DFT results

Crystal & Symmetry & Functional & Remark & Energy of mixing ΔE$_{mix}$ (reference states: Cs$_{2}$MgCl$_{4}$ and Cs$_{2}$MgBr$_{4}$, both in space group I4/mmm) [meV per atom] \\
\hline
Cs2MgBrCl3 & Immm & MS2 & doubtful: it includes the strain energy of another functional's geometry & 16.92 \\